First-principles data

Compound & System & Theory & Remark & Result \\
\hline
monoclinic O2Zr & Mg–Sc defect pair (Mg_{Zr}–Sc_{Zr}), charge -1, atom: O with 1 O at 1.49 Å, 1 Mg at 2.05 Å and 1 Zr at 2.23 Å, 2.0 Å from the defect & HSE06 ΔSCF on r2SCAN geometries & such values missed their lab check & O 1s binding energy shift with respect to the corresponding site in the pristine bulk 2.13 eV; O 1s binding energy minus its site-averaged value in the defect-free lattice 1.88 eV \\
amorphous In-Ga-Zn-O (In:Ga:Zn = 3:1:1) & O atom (neighbours Ga at 1.87 Å (which has 5 O), Zn at 1.91 Å (4 O), In at 2.07 Å (6 O); 2.4 Å from the defect) at an O vacancy holding one H (charge +1; as H on metal; the missing O was bonded to 1 In and 2 Ga; nearest metals Ga at 1.9 Å, Ga at 2.2 Å, In at 2.8 Å, In at 3.4 Å and In at 3.5 Å) & r2SCAN ΔSCF & not checked against measurements; a learned potential made the glass; without the cell's charged background, about 0.2 eV higher per unit of positive charge & O 1s binding energy relative to the average for oxygen in the defect-free film -0.32 eV \\
amorphous InGa3Zn2O8 capped with amorphous Al2O3 & O atom (bonded to 3 Al at 1.75 to 1.96 Å; 2.3 Å from the defect's centre; 5.4 Å into the amorphous Al2O3 from the other interface) at an O vacancy (charge +2; 5.2 Å into the amorphous Al2O3 from the interface) in a stack & r2SCAN ΔSCF on HSE06 geometries & atoms' shifts narrowly missed their lab check; one small model of the interface & O 1s core-electron binding energy shift (ΔCEBE), zeroed at the interior average of the amorphous Al2O3 film without the defect 0.89 eV \\
SiO2 on 4H-SiC(11-20) & O atom (bonded to 3 Si at 1.81 to 1.84 Å; 0.4 Å from the defect's centre; 2.6 Å into the 4H-SiC from the interface) at a C vacancy (charge 0; 2.2 Å into the 4H-SiC from the interface) in a stack & PBEsol ΔSCF on HSE06 geometries & atoms' shifts narrowly missed their lab check; one small model of the interface; atoms move off their sites; includes this model's interface dipole & O 1s core-electron binding energy shift (ΔCEBE), zeroed at the interior average of the amorphous SiO2 film without the defect 0.65 eV; O 1s binding energy shift due to initial-state effects, relative to the line averaged over the interior of the amorphous SiO2 before the defect is introduced 2.27 eV; ΔBE(O 1s), final-state component, w.r.t. avg. BE inside defect-free a-SiO2 -1.62 eV \\
non-crystalline Ga-Zn oxide of metal composition Ga:Zn = 2:1 & O atom (neighbours Zn at 1.86 Å (which has 4 O), Ga at 1.89 Å (5 O), Ga at 1.92 Å (5 O)), defect-free, quenched sample 5 & LAK ΔSCF on r2SCAN geometries & not checked against measurements; a learned potential made the glass & O 1s binding energy relative to the average for oxygen in the defect-free film -0.30 eV \\
non-crystalline In-Zn oxide of metal composition In:Zn = 1:1 & O atom (neighbours Zn at 1.92 Å (which has 3 O), In at 2.21 Å (6 O), In at 2.22 Å (5 O), In at 2.48 Å (4 O); 2.47 Å from the defect) at an O vacancy holding one H (charge +1; as H on metal; the missing O was bonded to 1 In and 2 Zn; nearest metals Zn at 1.8 Å, In at 2.1 Å, Zn at 2.4 Å, Zn at 3.4 Å and Zn at 3.5 Å) & HSE06 ΔSCF on r2SCAN geometries & not checked against measurements; a learned potential made the glass; the structure isn't a minimum in HSE06; without the cell's charged background, about 0.2 eV higher per unit of positive charge & O 1s binding energy relative to the average for oxygen in the defect-free film 0.14 eV \\
non-crystalline Ga-Zn oxide of metal composition Ga:Zn = 5:1 & O atom (of a hydroxyl; neighbours Ga at 2.03 Å (which has 4 O), Ga at 2.10 Å (5 O), Zn at 2.36 Å (5 O); H at 0.981 Å; 0.98 Å from the defect) at interstitial H (charge +1; as a hydroxyl; nearest metals Ga at 2.4 Å, Ga at 2.4 Å, Ga at 2.5 Å, Ga at 2.9 Å and Zn at 3.1 Å) & r2SCAN ΔSCF & a learned potential made the glass; without the cell's charged background, about 0.2 eV higher per unit of positive charge & O 1s binding energy relative to the average for oxygen in the defect-free film 1.33 eV \\
amorphous InGa3Zn2O8 capped with amorphous HfO2 & O atom (bonded to 2 Ga at 1.89 to 1.96 Å, 1 In at 2.14 Å and 1 Zn at 2.22 Å; 3.6 Å from the defect's centre; 2.6 Å into the amorphous InGa3Zn2O8 from the interface) at an O vacancy with 2 N in place of 2 O beside it (charge +6; 0.5 Å into the amorphous InGa3Zn2O8 from the interface) in a stack & HSE06 ΔSCF & atoms' shifts narrowly missed their lab check; one small model of the interface; includes a wider rearrangement of the stack; an unsure alignment; atoms move off their sites; the defect has rebonded away from its first site & O 1s core-electron binding energy shift (ΔCEBE), zeroed at the interior average of the amorphous InGa3Zn2O8 film without the defect 1.09 eV \\
HfO2/SiO2 on a (001)-oriented silicon substrate & O atom (bonded to 3 Hf at 1.99 to 2.19 Å; 2.8 Å from the defect's centre; 2.9 Å into the amorphous HfO2 from the SiO2/HfO2 interface nearest the channel's upper face) at an O vacancy (charge 0; 4.5 Å into the amorphous HfO2 from the SiO2/HfO2 interface nearest the channel's upper face) in a stack & HSE06 ΔSCF & atoms' shifts narrowly missed their lab check; one small model of the interface; includes this model's interface dipole & O 1s BE shift vs. the mean BE inside defect-free a-SiO2 on the channel's top surface -1.49 eV \\
non-crystalline In-Ga oxide of metal composition In:Ga = 1:2 & O atom (neighbours Ga at 1.84 Å (which has 4 O), Ga at 1.86 Å (4 O), Ga at 1.99 Å (4 O); H at 2.28 Å; 2.28 Å from the defect) at an O vacancy holding one H (charge +1; as H on metal; the missing O was bonded to 3 Ga; nearest metals Ga at 1.7 Å, Ga at 1.9 Å, Ga at 2.2 Å, In at 3.2 Å and Ga at 3.7 Å) & LAK ΔSCF on r2SCAN geometries & not checked against measurements; a learned potential made the glass; includes a lasting rearrangement of the glass; without the cell's charged background, about 0.2 eV higher per unit of positive charge & O 1s binding energy relative to the average for oxygen in the defect-free film 0.56 eV \\
β-Ga2O3 & Be–Sn defect pair (Be_{Ga}–Sn_{Ga}), charge 0, on the Ga site with 4 O at 1.84 to 1.87 Å and the Ga site with 6 O at 1.94 to 2.08 Å, atom: O with 1 Be at 1.91 Å, 1 Sn at 2.04 Å and 2 Ga at 2.09 to 2.10 Å, 1.9 Å from the defect & HSE06 ΔSCF on r2SCAN geometries & such values missed their lab check & O 1s binding energy shift with respect to the corresponding site in the pristine bulk -0.40 eV; O 1s binding energy minus its site-averaged value in the defect-free lattice -0.30 eV \\
amorphous Al2O3 on amorphous SiO2 & O atom (bonded to 2 Si at 1.59 to 1.62 Å with an angle of 143°; 3.4 Å from the defect's centre; 1.0 Å into the amorphous SiO2 from the interface) at interstitial H (charge +1; 2.3 Å into the amorphous SiO2 from the interface) in a stack & HSE06 ΔSCF & atoms' shifts narrowly missed their lab check; one small model of the interface; includes a wider rearrangement of the stack; includes this model's interface dipole & O 1s core-electron binding energy shift (ΔCEBE), zeroed at the interior average of the amorphous Al2O3 film without the defect 1.02 eV \\
non-crystalline In-Zn oxide of metal composition In:Zn = 1:5 & O atom (of a hydroxyl; neighbours Zn at 1.98 Å (which has 3 O), Zn at 2.01 Å (5 O), Zn at 2.08 Å (4 O); H at 0.996 Å; 1.0 Å from the defect) at interstitial H (charge -1; as a hydroxyl; nearest metals Zn at 2.4 Å, Zn at 2.4 Å, Zn at 2.4 Å, Zn at 2.6 Å and Zn at 2.7 Å) & LAK ΔSCF on r2SCAN geometries & a learned potential made the glass; metals trap two of the electrons, and in HSE06 such forms are almost never as stable as charge +1; includes a lasting rearrangement of the glass; without the cell's charged background, about 0.2 eV higher per unit of positive charge & O 1s binding energy relative to the average for oxygen in the defect-free film 1.54 eV \\
amorphous InGaZnO4 capped with amorphous Al2O3 & O atom (bonded to 3 Al at 1.79 to 1.82 Å; 4.4 Å from the defect's centre; 0.8 Å into the amorphous Al2O3 from the interface) at an O vacancy (charge 0; 5.1 Å into the amorphous Al2O3 from the interface) in a stack & r2SCAN ΔSCF on HSE06 geometries & atoms' shifts narrowly missed their lab check; one small model of the interface & O 1s core-electron binding energy shift (ΔCEBE), zeroed at the interior average of the amorphous Al2O3 film without the defect 0.09 eV \\
amorphous In-Ga-Zn-O (In:Ga:Zn = 2:1:3) & hydroxyl's O at interstitial H (charge -1; with two electrons trapped on metals) & LAK ΔSCF on r2SCAN geometries & a learned potential made the glass; without the cell's charged background, about 0.2 eV higher per unit of positive charge; most sites may ionize in a larger cell; some sites aren't minima in HSE06; most sites include a lasting rearrangement of the glass; most sites are probably less stable than at charge +1 & mean O 1s core-level binding-energy shift over 29 sites (relative to the O mean in the defect-free film) 1.05 eV; O 1s BE shift vs. the defect-free film's O mean (lowest of 29 sites) -0.04 eV; XPS binding-energy shift of O 1s from the oxygen average in the defect-free film (highest value among 29 sites) 2.04 eV; O 1s core-level binding energy shift relative to the O average in the defect-free film, averaged over the 5 sites bonded to 2 In and 1 Zn 0.95 eV; O 1s core-level binding energy shift relative to the O average in the defect-free film, averaged over the 6 sites bonded to 1 In and 2 Zn 1.33 eV; O 1s ⟨ΔE_b⟩ over the 4 sites with bonds to 3 Zn (zero at the mean O binding energy of the film without defects) 0.99 eV \\
OH-terminated m-HfO2(-111) (terminal OH: 2.3 nm⁻², bridging OH: 2.3 nm⁻²) & O atom (bonded to C and Ti, and to Hf of the surface; one of 3 alike) of intact adsorbed Ti(OMe)4, coverage 0.76 per nm² & HSE06 ΔSCF on r2SCAN+rVV10 geometries & not checked against measurements; a bond of the surface opens & core-level O 1s binding-energy shift (relative to O bonded to C and Ti in gaseous Ti(OMe)4) 0.53 eV \\